First-principles data

Task: estimate the PET-OMat-S (machine-learned potential) result for Mn4AuAl5 (space group P4/mmm).
Answer: shear modulus (Hill average) 70.04 GPa, Young's modulus (Hill average) 179.8 GPa, elastic constant C11 284.4 GPa, elastic constant C12 80.52 GPa, elastic constant C13 96.98 GPa and elastic constant C33 163.6 GPa

Q: What does PET-MAD-S 1.6 (machine-learned potential) give for SrCuZnAs2 (space group #119)?
A: The shear modulus (Hill average) is 20.53 GPa, the Young's modulus (Hill average) is 55.30 GPa, the elastic constant C11 is 116.6 GPa, the elastic constant C12 is 24.00 GPa, the elastic constant C13 is 52.04 GPa and the elastic constant C33 is 63.12 GPa.

Task: estimate the MACE-MPA-0 (machine-learned potential) result for Mg3Pd4Cd2 (space group #164) (lattice parameters set to Mg3Pd4In2 values).
Answer: shear modulus (Hill average) 21.70 GPa, Young's modulus (Hill average) 59.64 GPa, elastic constant C11 146.5 GPa, elastic constant C12 60.66 GPa, elastic constant C13 44.76 GPa and elastic constant C33 124.5 GPa

Q: What does MEAM (force field) give for Ni3Fe2Co3 (space group Pm)?
A: The shear modulus (Hill average) is 89.06 GPa, the Young's modulus (Hill average) is 235.6 GPa, the highest zone-centre vibration of the computed cell is 418.3 cm⁻¹, the Poisson's ratio (Hill average) is 0.323, the longitudinal speed of sound in a polycrystal is 6.319 km/s and the transverse speed of sound in a polycrystal is 3.235 km/s.

Task: estimate the PET-MAD-S 1.6+D3(BJ) (machine-learned potential) result for Cd2Mg4S3Se3 (space group #156).
Answer: shear modulus (Hill average) 17.68 GPa, Young's modulus (Hill average) 47.89 GPa, elastic constant C11 79.60 GPa, elastic constant C12 46.20 GPa, elastic constant C13 37.67 GPa and elastic constant C33 89.56 GPa

Q: What does MACE-MPA-0 (machine-learned potential) give for Ag3Cd2SbO6 (space group #12)?
A: The shear modulus (Hill average) is 24.14 GPa, the Young's modulus (Hill average) is 66.32 GPa, the Poisson's ratio (Hill average) is 0.374, the longitudinal speed of sound in a polycrystal is 4.232 km/s, the transverse speed of sound in a polycrystal is 1.900 km/s and the elastic Debye temperature is 254.0 K.

Task: estimate the vdW-DF2 result for COTe (space group #160).
Answer: shear modulus (Hill average) 3.59 GPa, Young's modulus (Hill average) 9.19 GPa, elastic constant C11 9.35 GPa, elastic constant C12 3.84 GPa and elastic constant C13 2.34 GPa

Q: What does SevenNet-0 (machine-learned potential) give for InGa4Al2P7 (space group R3m)?
A: The shear modulus (Hill average) is 28.68 GPa, the Young's modulus (Hill average) is 76.03 GPa, the elastic constant C11 is 114.0 GPa, the elastic constant C12 is 53.56 GPa, the elastic constant C13 is 49.10 GPa and the elastic constant C33 is 122.5 GPa.

Task: estimate the PET-OMat-S (machine-learned potential) result for CrFe2Ni5 (space group I4/mmm).
Answer: shear modulus (Hill average) 92.52 GPa, Young's modulus (Hill average) 235.3 GPa, elastic constant C11 327.0 GPa, elastic constant C12 57.54 GPa, elastic constant C13 130.2 GPa and elastic constant C33 254.7 GPa

Task: estimate the rVV10 result for C6H18B3Cl6N3Si3 (space group #161).
Answer: shear modulus (Hill average) 5.52 GPa, Young's modulus (Hill average) 14.38 GPa, elastic constant C11 23.21 GPa, elastic constant C12 9.96 GPa and elastic constant C13 7.05 GPa

Task: estimate the SevenNet-l3i5+D3(BJ) (machine-learned potential) result for AuFeIBr3 (space group #1) (remark: doubtful: it relaxed to a cell whose proportions differ from the given one's by over 8%).
Answer: shear modulus (Hill average) 5.00 GPa, Young's modulus (Hill average) 13.06 GPa, highest zone-centre vibration of the computed cell 288.9 cm⁻¹, Poisson's ratio (Hill average) 0.306, longitudinal speed of sound in a polycrystal 1.754 km/s and transverse speed of sound in a polycrystal 0.928 km/s

Task: estimate the r²SCAN result for RbGeBi (space group #186).
Answer: shear modulus (Hill average) 15.00 GPa, Young's modulus (Hill average) 37.50 GPa, elastic constant C11 49.42 GPa, elastic constant C12 18.48 GPa, elastic constant C13 12.88 GPa and elastic constant C33 40.29 GPa